DFT results

| crystal | case | method | remark | ΔE‡_elec(gas) contribution to ΔG‡ (25 °C) [kJ mol⁻¹] | implicit solvation contribution to the free energy barrier at 25 °C [kJ mol⁻¹] | ZPE contribution to ΔG‡ at 25 °C [kJ mol⁻¹] | thermal enthalpy part of the Gibbs energy barrier at 25 °C [kJ mol⁻¹] | ΔG‡ − ΔH‡ at 25 °C (entropic term, −TΔS‡) [kJ mol⁻¹] |
|---|---|---|---|---|---|---|---|---|
| the aqueous cleavage of the Si-O bond of Si(CH3)(OH)2-OSi(OH)3 (a cluster model of a low-k organosilicate) by water | 3 further explicit waters, in pure water, associative path | ωB97M-V/SMD//B3LYP-D4 | this method missed its lab check | 24.3 | 11.3 | 14.5 | -5.6 | 57.1 |
| Si–Ge bond-breaking step for Si(OSiH3)3-GeH3 + OH⁻ in aqueous solution (cluster model of the SiGe underlying the native oxide) | plus 3 explicit H2O, etchant conc. 1 M, proceeding associatively | ωB97M-V/SMD//B3LYP-D4 | this method missed its lab check; ωB97M-V's barriers for Ge and SiGe are far above those from measured etch rates | -107.9 | 72.8 | 14.4 | -5.1 | 69.7 |
| H2PO4⁻-mediated Ge–O bond scission in the GeO2 model cluster Ge(OH)3-OGe(OH)3 in water | plus 3 explicit H2O, etchant conc. 1 M, proceeding associatively | ωB97M-V/SMD//B3LYP-D4 | this method missed its lab check | 51.2 | -14.0 | -5.5 | -3.0 | 7.6 |
| HF-mediated Si–N bond cleavage in the Si(NH2)3-NHSiH3 cluster model of SiN_x in water | plus 3 explicit H2O, etchant conc. 1 M, proceeding associatively | ωB97M-V/SMD//B3LYP-D4 | this method missed its lab check; probably overstates the barrier, as another protonated group would leave first; ωB97M-V's Si-N barriers are far below those from measured etch rates | 73.3 | -5.6 | -10.1 | -3.1 | 7.0 |